{"formula": "ordered Hf0.5Zr0.5O2", "sg": "Pc", "case": "complex of a vacant oxygen site and a tungsten-on-hafnium substitution (Va_O–W_Hf), polar orthorhombic phase, Hf and Zr in alternate (001) planes, charge +3, spin 1/2, on the O site with 2 Hf and 2 Zr at a mean 2.19 Å, about C1 symmetry, nucleus: O with 1 W at 2.07 Å, 1 Hf at 2.23 Å and 2 Zr at 2.26 to 2.52 Å, 2.07 Å from the atom with the most spin", "xc": "r2SCAN on HSE06 geometries", "nuclear quadrupole coupling constant of ¹⁷O [MHz]": 1.29, "integrated spin magnetization in the atom's Voronoi volume [electrons]": 0.061}
{"formula": "baddeleyite (ZrO2)", "case": "complex of a tantalum-on-zirconium substitution and a calcium-on-zirconium substitution (Ta_Zr–Ca_Zr), charge -2, spin 1/2, about C1 symmetry, nucleus: O with 1 Zr at 1.98 Å, 1 Ta at 2.00 Å and 1 Ca at 2.35 Å, 2.0 Å from the atom with the most spin", "xc": "PBEsol on HSE06 geometries", "remark": "the sign means little, as η is near 1", "nuclear quadrupole coupling constant of ¹⁷O [MHz]": -1.42}
{"formula": "polar orthorhombic HfO2", "sg": "Pca2_1", "case": "complex of an yttrium-on-hafnium substitution and a silicon-on-hafnium substitution (Y_Hf–Si_Hf), charge 0, spin 1/2, about C1 symmetry, nucleus: O with 3 Hf at 2.08 to 2.22 Å and 1 O at 2.19 Å, 2.19 Å from the atom with the most spin", "xc": "r2SCAN on HSE06 geometries", "remark": "a lower, rearranged state exists; the electron may be partly the host's own", "nuclear quadrupole coupling constant of ¹⁷O [MHz]": -4.22, "integrated spin magnetization in the atom's Voronoi volume [electrons]": 0.348}
{"formula": "α-Al2O3", "sg": "R-3c", "case": "Mg on Al's site next to N on O's site, charge 0, spin 1, about C1 symmetry, nucleus: O with 3 Al at 1.83 to 1.94 Å and 1 Mg at 2.07 Å, 2.7 Å from the atom with the most spin", "xc": "r2SCAN on HSE06 geometries", "remark": "the sign means little, as η is near 1", "nuclear quadrupole coupling constant of ¹⁷O [MHz]": 2.27}